{"formula": "Ti(CH3)Cl3 adsorbed on Si/Ti-terminated C54-TiSi2(131) (axes a < b < c)", "xc": "detailed balance with unit sticking on optB88-vdW//rev-vdW-DF2", "remark": "the same calculation in rev-vdW-DF2 missed its lab check on binding energies; some starts fell apart, so it may be short-lived", "log10 of the desorption rate constant in s⁻¹ at 200 °C": -13.9, "log10 of the desorption rate constant in s⁻¹ at 300 °C": -8.3, "log10 of the desorption rate constant in s⁻¹ at 400 °C": -4.3}
{"formula": "Si(100)-(2×1), with one H on each dimer atom", "case": "etch step (*Si)2(*SiH)SiH + F2(g) → (*Si)2SiHF + *SiHF (F2 breaking the Si-Si dimer bond; doped with As; As in place of a subsurface Si, two bonds from the site), 1.18 nm² cell", "xc": "RPBE//r²SCAN+rVV10", "remark": "not checked against measurements", "energy of reaction, separated reactants to product [eV]": -6.81}
{"formula": "amorphous In-Ga-O with In:Ga = 1:1", "case": "H atom (neighbours Ga at 1.60 Å (which has 3 O), In at 1.97 Å (5 O); nearest O at 2.50 and 2.60 Å) at an O vacancy holding one H (charge +1; as H on metal; the missing O was bonded to 1 In and 2 Ga; nearest metals Ga at 1.8 Å, In at 2.0 Å, Ga at 2.7 Å, Ga at 3.0 Å and In at 3.2 Å)", "xc": "DFT-r2SCAN", "remark": "such values missed their lab check, which had only other elements; a learned potential made the glass", "²H quadrupole coupling constant C_Q [MHz]": 0.077, "quadrupolar asymmetry parameter η_Q": 0.27}
{"formula": "the gas-phase reaction Pb(OiPr)2 → PbH(OiPr) + Me2CO", "xc": "ωB97M(2)//PBE0-D3(BJ)", "remark": "not checked against measurements; the saddle lies below the separated products", "enthalpy of activation, ΔH‡, at T = 298 K for one step [kJ/mol]": 102.5}
{"formula": "hydroxylated α-Al₂O₃(0001) termination with 15.3 μ-OH/nm²", "case": "surface O atom (bonded to H and 2 Al, and to Al of the adsorbate; donating 2 H bonds to O; 0.2 Å above the adsorbate-free surface's top heavy atom) beside intact adsorbed AlMe2F, coverage 0.73 × 10¹⁴ cm⁻²", "xc": "HSE06 ΔSCF on r²SCAN+rVV10 geometries", "remark": "its lab check passed, but had no case like this", "O 1s core ionization energy (relative to the vacuum level of the surface with no adsorbate, calibrated using one experimental peak) [eV]": 536.47, "ΔBE(O 1s) vs. the substrate peak [eV]": 2.31}
{"formula": "α-quartz silica", "sg": "No. 154", "case": "Ir on the Si site, charge +2, spin 1/2, about C2 symmetry, nucleus: O with 1 Si at 1.74 Å and 1 Ir at 1.80 Å, 1.8 Å from the atom with the most spin, mean of 2 alike", "xc": "DFT-HSE06", "oxygen-17 hyperfine interaction tensor eigenvalue closest to zero [MHz]": 9.87, "¹⁷O principal hyperfine coupling constant (middle by magnitude) [MHz]": 20.6, "largest-magnitude principal value of the ¹⁷O hyperfine tensor [MHz]": -65.6, "core correction A_1c to the ¹⁷O Fermi-contact hyperfine coupling [MHz]": 17.8}
{"formula": "amorphous Si₃N₄ film surface with NH₂ and NH site densities of 4.3 and 4.3 nm⁻², respectively", "case": "reaction AlH3(NMe3) → AlH3* + NMe3 (AlH3(NMe3) = trihydrido(trimethylamine)aluminium), 1.16 nm² slab cell, gas phase at 10 Pa", "xc": "transition-state theory on HSE06-D3(BJ)//r²SCAN+rVV10", "remark": "not checked against measurements; its edge-sharing tetrahedra may be unusually reactive; one patch of a glass that a learned potential made; the slab has a lower form", "Arrhenius desorption energy E_des of the gaseous product, T = 250 °C [eV]": 0.45, "log10 of the desorption rate constant of the gaseous product in s⁻¹ at 250 °C": 11.5}
{"formula": "gas-phase fragmentation of the IrO(OH)⁻ anion to Ir(OH)⁻ and atomic oxygen", "xc": "ωB97M-V//ωB97X-D3(BJ)", "remark": "not checked against measurements; a ground state's spin is unsure", "ΔE of dissociation at 0 K [eV]": 6.35}